{"compound": "Ba₈Te₃SeH₈", "space_group": "C2/m", "method": "N12", "remark": "doubtful", "hole effective mass m_h* harmonically averaged over directions [m_0]": 0.778}
{"compound": "AgLa₅Se₈", "space_group": "I4̄", "method": "vdW-DF2", "hole effective mass m_h* harmonically averaged over directions [m_0]": 1.192}
{"compound": "Mg₂GeO₄", "space_group": "P3̄m1", "method": "GGA-PBEsol", "remark": "doubtful", "hole effective mass m_h* harmonically averaged over directions [m_0]": 5.628}
{"compound": "BiCa₄S₂Cl", "space_group": "I4/mmm", "method": "OFR2", "hole effective mass m_h* harmonically averaged over directions [m_0]": 0.401}
{"compound": "CO", "space_group": "Pnma", "method": "r2SCAN+D3(BJ)", "remark": "doubtful", "hole effective mass m_h* harmonically averaged over directions [m_0]": 4.811}
{"compound": "cubic ZnKF₃", "system": "(110)-plane biaxial strain: +1.2%", "method": "r²SCAN", "remark": "doubtful", "hole effective mass m_h* harmonically averaged over directions [m_0]": 1.175}
{"compound": "wurtzite CdTe", "space_group": "P63mc", "system": "+1.5% shear strain between [0001] and [11-20]", "method": "r²SCAN", "hole effective mass m_h* harmonically averaged over directions [m_0]": 0.245, "energy relative to the unstrained structure [meV per atom]": 0.296, "τ_shear [GPa]": 0.173, "observed": "unstrained CdTe (F-43m): hole mass = 0.72 m_e"}
{"compound": "NaCl₃", "space_group": "R3̄m", "system": "uniaxial strain ∥ [11̄00]: +0.5%", "method": "GGA-PBEsol", "remark": "doubtful", "hole effective mass m_h* harmonically averaged over directions [m_0]": 2.342}
{"compound": "Ca₂Si₃O₈", "space_group": "C2/m", "method": "GGA-PBEsol", "remark": "doubtful", "hole effective mass m_h* harmonically averaged over directions [m_0]": 2.316}
{"compound": "α-CdUO₄", "system": "(0001)-plane biaxial strain: +4.5%", "method": "PBEsol+D3(BJ)", "hole effective mass m_h* harmonically averaged over directions [m_0]": 1.881, "energy relative to the unstrained structure [meV per atom]": 28.86, "average in-plane stress (σ_xx + σ_yy)/2 (tensile > 0) [GPa]": 7.714}
{"compound": "CGa4Cl6O", "space_group": "R3m", "method": "rev-vdW-DF2", "hole effective mass m_h* harmonically averaged over directions [m_0]": 1.129}
{"compound": "Mg₂PN₃", "space_group": "Cmc2₁", "system": "(100)-plane biaxial strain: +1.2%", "method": "GGA-PBEsol", "hole effective mass m_h* harmonically averaged over directions [m_0]": 1.173, "energy relative to the unstrained structure [meV per atom]": 2.611, "average in-plane stress (σ_xx + σ_yy)/2 (tensile > 0) [GPa]": 3.374}
{"compound": "Sn3Si3N8", "space_group": "C2", "method": "GGA-PBEsol", "hole effective mass m_h* harmonically averaged over directions [m_0]": 1.433}
{"compound": "Sn2BeCd3Se6", "space_group": "P3m1", "method": "r²SCAN", "remark": "doubtful: the gap is so narrow that the bands may be inverted", "hole effective mass m_h* harmonically averaged over directions [m_0]": 0.423}
{"compound": "PtN₂", "space_group": "Pa3̄", "system": "uniaxial strain ∥ [001]: +1.5%", "method": "r²SCAN", "remark": "doubtful", "hole effective mass m_h* harmonically averaged over directions [m_0]": 0.248}
{"compound": "TiS₂O₆", "space_group": "P3̄m1", "method": "r2SCAN+D3(BJ)", "hole effective mass m_h* harmonically averaged over directions [m_0]": 1.358, "median photon energy of the optical transitions [eV]": 5.185}